Calculations on F2 adsorbed on bare TiN(111), ending in Ti (coverage 1.08 per nm², reacted: split into 2 × F (on Ti), 1 F-F bond opened) with r2SCAN+rVV10 (remark: the slab's magnetism is unchecked; the slab's magnetism is probably much exaggerated) yield a nonlocal dispersion term of the adsorption energy of -0.14 eV.